[HSE06+D3(BJ)] HfTe₆VZr (space group R3): magnetic moment = 0.17 μB per atom
[PBEsol] Ag₈Mn₃Nb (space group P3m1), at 10 GPa: magnetic moment = 0.90 μB per atom
[PBEsol] CoFe₂Pd (space group Cmmm), +1% biaxial strain in the (001) plane: magnetic moment = 1.87 μB per atom
[PBEsol] Bi₂MnSr (space group I4̄m2), at 3 GPa: magnetic moment = 0.00 μB per atom
[HSE06] Cu3FeS4 (space group I-42m): magnetic moment = 0.38 μB per atom
[PBEsol] Co₅Ni (space group Cmmm), +0.8% uniaxial strain along [100]: magnetic moment = 1.45 μB per atom
[optB88-vdW] AgNi (space group Pmma): magnetic moment = 0.11 μB per atom
[PBEsol] MnAuZn6 (space group P4/mmm), spins ferromagnetic: magnetic moment = 0.36 μB per atom
[PBEsol] AgFeGa₂Rh₄ (space group P4/mmm): magnetic moment = 0.56 μB per atom
[r²SCAN] Br₆Rb₂U (space group Fm3̄m), +3% biaxial strain in the (001) plane: magnetic moment = 0.22 μB per atom
[r²SCAN] CrN₄NbZr₂ (space group I4̄m2), spins ferromagnetic: magnetic moment = 0.40 μB per atom
[rev-vdW-DF2] SSe₅Ti₂V (space group P3m1): magnetic moment = 0.11 μB per atom
[MS0] NiO₈Ta₃ (space group Cm): magnetic moment = 0.17 μB per atom
[PBEsol] CuAl2-type FeGe₂, +3% uniaxial strain along [100]: magnetic moment = 0.38 μB per atom
[HSE06] Co2Pd2Cu3 (space group Imm2): magnetic moment = 0.71 μB per atom
[GAM] S₂Te₄V₃ (space group P3m1): magnetic moment = 0.36 μB per atom